{"formula": "La4RhLi2In", "sg": "R-3m", "xc": "MACE-MPA-0 (machine-learned potential)", "elastic modulus C44 [GPa]": 12.75, "Poisson's ratio (Voigt–Reuss–Hill average)": 0.413}
{"formula": "tungsten oxytetrachloride", "sg": "I4, no. 79", "xc": "rev-vdW-DF2", "elastic modulus C44 [GPa]": 10.46, "Poisson's ratio (Voigt–Reuss–Hill average)": 0.224}
{"formula": "Ga1 Sn1 Ti4", "sg": "P6̄m2, no. 187", "xc": "PET-MAD-S 1.6 (machine-learned potential)", "elastic modulus C44 [GPa]": 52.01, "Poisson's ratio (Voigt–Reuss–Hill average)": 0.282, "aggregate compressional wave velocity V_P [km/s]": 5.631, "transverse acoustic velocity v_T in polycrystalline form [km/s]": 3.105, "Debye temperature derived from elastic moduli [K]": 399.4}
{"formula": "Cu4 Pt3", "sg": "R3m, no. 160", "xc": "EAM (force field)", "elastic modulus C44 [GPa]": 42.24, "Poisson's ratio (Voigt–Reuss–Hill average)": 0.372, "aggregate compressional wave velocity V_P [km/s]": 3.857, "transverse acoustic velocity v_T in polycrystalline form [km/s]": 1.742, "Debye temperature derived from elastic moduli [K]": 248.6}
{"formula": "Cd1 Cu4 Ni1", "sg": "P4/mmm, no. 123", "xc": "MACE-MPA-0 (machine-learned potential)", "remark": "doubtful: it relaxed to a cell whose proportions differ from the given one's by over 8%", "elastic modulus C44 [GPa]": 71.79, "Poisson's ratio (Voigt–Reuss–Hill average)": 0.385}
{"formula": "Co1 Nb2 Ru7", "sg": "P3m1, no. 156", "xc": "PET-OMat-S (machine-learned potential)", "elastic modulus C44 [GPa]": 78.26, "Poisson's ratio (Voigt–Reuss–Hill average)": 0.316, "aggregate compressional wave velocity V_P [km/s]": 5.833, "transverse acoustic velocity v_T in polycrystalline form [km/s]": 3.026, "Debye temperature derived from elastic moduli [K]": 414.6}
{"formula": "V5Ga2C3", "sg": "R-3m", "xc": "PET-OMat-S (machine-learned potential)", "elastic modulus C44 [GPa]": 147.6, "Poisson's ratio (Voigt–Reuss–Hill average)": 0.211, "aggregate compressional wave velocity V_P [km/s]": 7.350, "transverse acoustic velocity v_T in polycrystalline form [km/s]": 4.447, "Debye temperature derived from elastic moduli [K]": 649.4}
{"formula": "Rh4Ni5", "sg": "I4/mmm", "xc": "PET-OMat-S (machine-learned potential)", "elastic modulus C44 [GPa]": 137.4, "Poisson's ratio (Voigt–Reuss–Hill average)": 0.291, "aggregate compressional wave velocity V_P [km/s]": 5.645, "transverse acoustic velocity v_T in polycrystalline form [km/s]": 3.067, "Debye temperature derived from elastic moduli [K]": 440.6}
{"formula": "Cu2 La1 Ni2 Y1", "sg": "P3̄m1, no. 164", "xc": "PET-OMat-S (machine-learned potential)", "elastic modulus C44 [GPa]": 22.77, "Poisson's ratio (Voigt–Reuss–Hill average)": 0.392, "aggregate compressional wave velocity V_P [km/s]": 3.924, "transverse acoustic velocity v_T in polycrystalline form [km/s]": 1.657, "Debye temperature derived from elastic moduli [K]": 209.6}
{"formula": "Co1 Cr13 Ir2", "sg": "P4/mmm, no. 123", "case": "constrained to the Fe₁₃CoIr₂ lattice", "xc": "MACE-MPA-0 (machine-learned potential)", "elastic modulus C44 [GPa]": 111.0, "Poisson's ratio (Voigt–Reuss–Hill average)": 0.257, "aggregate compressional wave velocity V_P [km/s]": 5.569, "transverse acoustic velocity v_T in polycrystalline form [km/s]": 3.186, "Debye temperature derived from elastic moduli [K]": 456.2}
{"formula": "Au2 Bi1 P1", "sg": "I4̄2d, no. 122", "xc": "PET-OMAD-S (machine-learned potential)", "elastic modulus C44 [GPa]": 26.11, "Poisson's ratio (Voigt–Reuss–Hill average)": 0.410}
{"formula": "Au1 F6 Rb1", "sg": "R3̄, no. 148", "xc": "SevenNet-0 (machine-learned potential)", "elastic modulus C44 [GPa]": 3.94, "Poisson's ratio (Voigt–Reuss–Hill average)": 0.300, "aggregate compressional wave velocity V_P [km/s]": 2.034, "transverse acoustic velocity v_T in polycrystalline form [km/s]": 1.087, "Debye temperature derived from elastic moduli [K]": 138.5}
{"formula": "C1 Hf1 Si1 Ta1", "sg": "R3m, no. 160", "xc": "SevenNet-l3i5 (machine-learned potential)", "elastic modulus C44 [GPa]": 99.46, "Poisson's ratio (Voigt–Reuss–Hill average)": 0.302, "aggregate compressional wave velocity V_P [km/s]": 4.970, "transverse acoustic velocity v_T in polycrystalline form [km/s]": 2.647, "Debye temperature derived from elastic moduli [K]": 358.6}
{"formula": "C1 Hf4 N1", "sg": "I4̄m2, no. 119", "xc": "MACE-MPA-0 (machine-learned potential)", "elastic modulus C44 [GPa]": 94.22, "Poisson's ratio (Voigt–Reuss–Hill average)": 0.274, "aggregate compressional wave velocity V_P [km/s]": 4.754, "transverse acoustic velocity v_T in polycrystalline form [km/s]": 2.653, "Debye temperature derived from elastic moduli [K]": 349.8}
{"formula": "HfFe4Ag", "sg": "F-43m", "xc": "DFT (r2SCAN)", "elastic modulus C44 [GPa]": 100.8, "maximum local spin moment [μ_B]": 2.626, "Poisson's ratio (Voigt–Reuss–Hill average)": 0.268, "aggregate compressional wave velocity V_P [km/s]": 5.128, "transverse acoustic velocity v_T in polycrystalline form [km/s]": 2.888, "Debye temperature derived from elastic moduli [K]": 396.3}
{"formula": "In2Ga2PSb3", "sg": "P3m1", "case": "on the lattice of In2Ga2AsSb3", "xc": "PET-OMat-S (machine-learned potential)", "elastic modulus C44 [GPa]": 18.52, "Poisson's ratio (Voigt–Reuss–Hill average)": 0.276, "aggregate compressional wave velocity V_P [km/s]": 3.550, "transverse acoustic velocity v_T in polycrystalline form [km/s]": 1.974, "Debye temperature derived from elastic moduli [K]": 206.7}